{"formula": "α-Ga2O3", "sg": "R-3c, no. 167", "case": "K substitutional on Ga", "xc": "DD-RSH-CAM", "d_min(K–O), q = -2 [Å]": 2.23, "off-center distance of the K dopant, charge state -2 [Å]": 0.40}
{"formula": "HfZrO4", "sg": "P21", "case": "K on Hf's site, an ordered alloy", "xc": "DD-RSH-CAM", "d_min(K–O), q = +2 [Å]": 2.43, "off-center distance of the K dopant, charge state +2 [Å]": 0.38, "d_min(K–O), q = +1 [Å]": 2.40, "off-center distance of the K dopant, charge state +1 [Å]": 0.40, "d_min(K–O), q = -1 [Å]": 2.40, "off-center distance of the K dopant, charge state -1 [Å]": 0.38}
{"formula": "C-type Sc2O3", "case": "K in an interstitial position", "xc": "DD-RSH-CAM", "d_min(K–O), q = +1 [Å]": 2.33, "d_min(K–O), q = 0 [Å]": 2.31}
{"formula": "YAG (Y3Al5O12)", "case": "K in an interstitial position", "xc": "r2SCAN", "remark": "this charge state isn't settled", "d_min(K–O), q = 0 [Å]": 2.17}
{"formula": "ferroelectric LiNbO3", "sg": "R3c, no. 161", "case": "K in an interstitial position", "xc": "r2SCAN", "remark": "this charge state isn't settled", "d_min(K–O), q = 0 [Å]": 2.29}